Simulation summary

We ran ωB97X-D3(BJ) on the reaction Mo(CH2CHCH2)4(g) + Si2H6(g) → Mo(CH2CHCH2)3(SiH3)(g) + SiH3CH2CHCH2(g) and found that its 298 K reaction entropy at 1 bar is 63.2 J/(mol K) and its ΔZPE of reaction is -7.1 kJ mol⁻¹.
When a Ga dangling bond with three N back-bonds and added NH2 near the Si3N4 interface on the polar faces of Al0.25Ga0.75N (0.6 Å into the Al0.25Ga0.75N from interface 1, the metal face, (0001), of Al0.25Ga0.75N against Si3N4) is calculated with DFT-HSE06 (remark: one site in one model; the passivant also bonds to other atoms; its depth differs with its charge), the net spin moment, q = +1 is 1 Bohr magnetons and the Hirshfeld spin population of the most spin-polarized atom, N, charge state +1 is 0.42 Bohr magnetons.